DFT results

We ran r2SCAN on Na9Sn4 (P63/mmc) and found that its density of states at the Fermi level is 0.30 per eV per atom.
We ran r2SCAN on LaCoSn2 (Pnma) and found that its density of states at the Fermi level is 0.24 per eV per atom.
When BaNiSe2 (P4/nmm) is calculated with r2SCAN, the density of states at the Fermi level is 0.26 per eV per atom.
When La2ScPd4Si3 (P-4m2) is calculated with r2SCAN, the density of states at the Fermi level is 0.73 per eV per atom.